Crystal, Symmetry, Case, Method, Remark, Result
zinc blende BP, -, "hafnium incorporated on the boron sublattice, q = +1, with off-site relaxation of the hafnium atom", DFT-r2SCAN, -, on-site spring constant k_min of hafnium in the most compliant direction 9.2 eV/Å²; middle eigenvalue of the on-site force-constant matrix of Hf 31.3 eV/Å²; maximum principal value of the onsite force-constant tensor Φii of the hafnium atom 31.3 eV/Å²
zinc-blende GaP, F-43m, "Hf on Ga's site, charge +1", DFT-PBEsol, "from a small supercell, whose images affect the defect strongly", Hf self-force constant (same in all directions) 15.0 eV/Å²
monoclinic HfO₂, -, -, DFT-r2SCAN, -, on-site spring constant k_min of hafnium in the most compliant direction 23.6 eV/Å²; middle eigenvalue of the on-site force-constant matrix of Hf 24.7 eV/Å²; maximum principal value of the onsite force-constant tensor Φii of the hafnium atom 25.1 eV/Å²
C, Fd-3m, "Hf on C's site, neutral", DFT-r2SCAN, -, on-site spring constant k_min of hafnium in the most compliant direction 21.9 eV/Å²; middle eigenvalue of the on-site force-constant matrix of Hf 69.8 eV/Å²; maximum principal value of the onsite force-constant tensor Φii of the hafnium atom 69.8 eV/Å²